{"compound": "La5YSb6", "space_group": "C2/m", "system": "neutral Cu interstitial, 36-atom cell, from the pure elements", "method": "r²SCAN+SOC", "remark": "doubtful: it includes the strain energy of another functional's geometry", "E_f [eV]": 0.21}
{"compound": "TiCo₄Pt", "space_group": "F-43m", "system": "neutral Co vacancy (V_Co), relative to the pure elements, supercell of 24 atoms", "method": "LDA", "remark": "doubtful: it includes the strain energy of another functional's geometry", "E_f [eV]": 1.54}